{"compound": "NiVTa", "space_group": "Imma", "method": "DFT-r2SCAN", "sizes of spin moments (with spin-orbit coupling, V) [μB]": 0.28, "sizes of spin moments (with spin-orbit coupling, Ni) [μB]": 0.36, "net spin moment (with spin-orbit coupling) [μB per formula unit]": 0.74}
{"compound": "AmLaO₄", "space_group": "R-3m", "method": "DFT-r2SCAN", "sizes of spin moments (with spin-orbit coupling, Am) [μB]": 3.95, "net spin moment (with spin-orbit coupling) [μB per formula unit]": 3.86}
{"compound": "RhCsTeO₆", "space_group": "P312", "method": "DFT-r2SCAN", "sizes of spin moments (with spin-orbit coupling, Rh) [μB]": 0.86}
{"compound": "Cr₂Tl₂TeS₆", "space_group": "C2/m", "method": "DFT-r2SCAN", "sizes of spin moments (with spin-orbit coupling, Cr) [μB]": 2.79, "net spin moment (with spin-orbit coupling) [μB per formula unit]": 5.99}
{"compound": "Sn₄Cu₂EuSr", "space_group": "Amm2", "method": "DFT-r2SCAN", "sizes of spin moments (with spin-orbit coupling, Eu) [μB]": 6.84}
{"compound": "CoTeSe", "space_group": "P2₁3", "method": "DFT-r2SCAN", "sizes of spin moments (with spin-orbit coupling, Co) [μB]": 1.14, "net spin moment (with spin-orbit coupling) [μB per formula unit]": 1.00}
{"compound": "CdReF6", "space_group": "R-3", "method": "DFT-r2SCAN", "sizes of spin moments (with spin-orbit coupling, Re) [μB]": 1.46}
{"compound": "PuRb₂Cs₃O₆", "space_group": "C2/m", "method": "r2SCAN+U", "sizes of spin moments (with spin-orbit coupling, Pu) [μB]": 1.19, "net spin moment (with spin-orbit coupling) [μB per formula unit]": 0.97}
{"compound": "HgNa₂Cs₃F₉", "space_group": "P-3m1", "method": "DFT-r2SCAN", "sizes of spin moments (with spin-orbit coupling, Hg) [μB]": 0.50, "net spin moment (with spin-orbit coupling) [μB per formula unit]": 1.96}
{"compound": "NiMn₂Sb₆", "space_group": "P-31m", "method": "DFT-r2SCAN", "sizes of spin moments (with spin-orbit coupling, Mn) [μB]": 3.45}
{"compound": "Ce₂PbRb₃S₆", "space_group": "C2/m", "method": "r2SCAN+rVV10", "sizes of spin moments (with spin-orbit coupling, Ce) [μB]": 0.54}
{"compound": "GdAu2", "space_group": "I4/mmm", "method": "DFT-r2SCAN", "sizes of spin moments (with spin-orbit coupling, Gd) [μB]": 7.06}